{"compound": "Ga₄BiSb₃S₈", "space_group": "R3̄m", "method": "DFT-r2SCAN", "mixing energy relative to GaBiS₂ and GaSbS₂ in the R3̄m structure [meV atom⁻¹]": 1.875}
{"compound": "Ga₄Bi₃SbS₈", "space_group": "R3̄m", "method": "MS1", "remark": "doubtful: it includes the strain energy of another functional's geometry", "mixing energy relative to GaBiS₂ and GaSbS₂ in the R3̄m structure [meV atom⁻¹]": 2.007}